{"compound": "trigonal CdPb2S3", "space_group": "P3m1, trigonal", "method": "mBJ", "mBJ-calculated energy gap Eg [eV]": 1.63}